Calculated properties

Within DFT-r2SCAN, Ta2Sn [No. 194] is found to have a density of states within about 0.2 eV of the Fermi level of 0.746 states/eV per atom.
Within DFT-PBEsol, RbScC2S2O4 [P-1] is found to have a bulk modulus of 26 GPa.
AgCuAl2S2Te2 [No. 5] was studied in DFT-PBEsol, where its volume equals 23.5 Å³ per atom.
Ruddlesden-Popper Ba2SnO4 (+4.5% shear strain between [001] and [100]) was studied in DFT (LDA), where its lowest optical phonon at the zone centre (negative if imaginary) equals 96.58 cm⁻¹.
Within MACE-MPA-0 (machine-learned potential), Mg2Cd2Hg2TeS5 [No. 5] (+1.5% uniaxial strain along [010]) is found to have a lowest optical phonon at the zone centre (negative if imaginary) of 11.18 cm⁻¹.
LaRhP [No. 194] was studied in DFT-PBEsol, where its bulk modulus equals 126 GPa.
Within DFT-PBEsol, Y3Ir2Au [No. 123] is found to have a resistivity at 300 K of 13.6 μΩ cm.
Within DFT-r2SCAN, B2NP [No. 31] is found to have a lowest optical phonon at the zone centre (negative if imaginary) of 239.7 cm⁻¹, a mean lattice thermal conductivity at 300 K of 53.75 W/(m K) and a mean lattice thermal conductivity at 300 K with a single isotope of each element of 56.60 W/(m K).
ordered YP0.25Sb0.75 [No. 65] was studied in DFT-r2SCAN (remark: without LO-TO splitting), where its top optical phonon equals 226 cm⁻¹.
CdAl2SeTe3 [P1] (-1.5% uniaxial strain along [010]) was studied in PET-OMat-S (machine-learned potential), where its energy relative to the unstrained cell equals 0.641 meV/atom and its uniaxial stress, positive in tension equals -0.411 GPa.
HfTaV [No. 74] was studied in DFT-HSE06, where its energy of formation equals 0.11 eV per atom.
IrPtGe [No. 189] was studied in SevenNet-l3i5 (machine-learned potential), where its elastic constant C44 equals 33.93 GPa, its Poisson's ratio (Hill average) equals 0.428, its longitudinal speed of sound in a polycrystal equals 3.945 km/s, its transverse speed of sound in a polycrystal equals 1.403 km/s and its elastic Debye temperature equals 190.6 K.
rock-salt MgTe was studied in DFT-HSE06, where its calculated smallest direct gap equals 3.029 eV. Experiment gives MgTe (zincblende, F-43m) a band gap of 3.4 eV (direct, low temperature).
Na2Al2P2S [No. 12] was studied in DFT-PBEsol (remark: without LO-TO splitting), where its top optical phonon equals 444 cm⁻¹.
ScAl5N6 [No. 156] (-3% biaxial strain in the (0001) plane) was studied in DFT-r2SCAN, where its lowest optical phonon at the zone centre (negative if imaginary) equals 60.43 cm⁻¹.
Within DFT-PBEsol, LuIn2Al [P4/mmm] (remark: doubtful) is found to have a mean Fermi velocity of 6.689 10⁵ m/s.
Sb2Se2Te [No. 160] (+1.2% uniaxial strain along [1-100]) was studied in SevenNet-l3i5+D3(BJ) (machine-learned potential), where its energy relative to the unstrained cell equals 0.432 meV/atom and its uniaxial stress, positive in tension equals 0.421 GPa.
Within DFT-r2SCAN, SrS3 [No. 41] is found to have a calculated smallest direct gap of 1.321 eV.
Within DFT-r2SCAN, ZnInAlS4 [No. 82] (+3% biaxial strain in the (100) plane, other dimensions held) is found to have a mean distance to the nearest neighbour of 2.323 Å, a shortest distance from Zn to its first shell of neighbours of 2.375 Å and a longest distance from Zn to its first shell of neighbours of 2.376 Å.
LaAgZn2 [No. 225] was studied in DFT-r2SCAN, where its energy of formation equals -0.25 eV per atom.
ordered Cs0.25K0.25Rb0.5MgBi [No. 107] was studied in DFT-r2SCAN, where its mean electron mass equals 0.10 electron masses.
ordered Sc0.5Al0.5N [No. 123] (+2.4% biaxial strain in the (001) plane) was studied in DFT-r2SCAN, where its strain normal to the (001) plane equals -1.537 %.
ZnSnP2 [P-4m2] (-1% biaxial strain in the (001) plane) was studied in DFT-r2SCAN, where its energy relative to the unstrained cell equals 1.782 meV/atom and its mean in-plane stress, positive in tension equals -1.212 GPa.
ordered Mg0.5Hg0.5Te [No. 8] was studied in DFT-PBEsol, where its transverse speed of sound in a polycrystal equals 1.464 km/s and its elastic Debye temperature equals 151.4 K.